Simulation summary

At the HSE level, near-interface In vacancy in Al2O3/In0.5Ga0.5As(110) (2.6 Å into the In0.5Ga0.5As from interface 2, the lower (110) face of In0.5Ga0.5As against Al2O3, at a site bonded to 4 As) (remark: one site in one model; one charge is only metastable; the defect moves or rebonds away from this site; this method missed its lab check) shows an optical (vertical) defect level for charge +2 → +1, referenced to the valence band edge of In0.5Ga0.5As of -0.05 eV, an ionic relaxation energy in charge state +1 after a vertical transition from charge state +2 of 0.32 eV and a total mass-weighted displacement, +2/+1 of 4.7 amu^½ Å.